Computed values

r2SCAN on r2SCAN+rVV10 geometries gives a surface Ru atom (bonded to 9 Ru, and to Ti of the adsorbate; level with the adsorbate-free surface's top heavy atom) beside the adsorbed product of the step Ti(NMe2)4 → Ti(NMe2)3* + NMe2* on clean Ru(0001) surface (coverage 0.99 per nm²) (remark: the product may have lower forms) a Bader effective charge of ruthenium in the ground state of -0.33 e and a Ru Bader charge (core-hole state, incl. hole charge) of -0.57 e.